r2SCAN+D3(BJ)-ATM gives the point defect Bi_S (site 3 of 6) in Sb3AsS6 in P2_1/m (site fraction 1/24) a substitution energy of 1.46 eV.

r2SCAN meta-GGA predicts that the point defect Pd_Rh in CrRh in P4/mmm (site fraction 1/16) has a lattice constant a of 2.626 Å, a lattice constant c of 3.666 Å, a mean distance from the doped site to its 12 nearest neighbours of 2.647 Å and a change in volume per atom of 0.286 %.

r2SCAN meta-GGA predicts that the Y4Zn3Sn (10-10) surface in R-3m (film thickness 4.4 Å) has a mean distance to the nearest neighbour of 2.959 Å, a distance between the film's outermost nuclei of 3.000 Å and a shortest distance between two atoms of 2.888 Å.

HSE06 hybrid DFT predicts that a neutral Sb vacancy in GaAlNSb in Cc (40-atom cell, from the pure elements) (remark: doubtful: it includes the strain energy of another functional's geometry) has a formation energy of 2.40 eV.